Calculated properties

1. BaRh2Ga (space group R-3m): r2SCAN mean atomic volume 23.8 A^3/atom
2. BaCuZn2 (space group R3m, #160): r2SCAN mean atomic volume 23.5 A^3/atom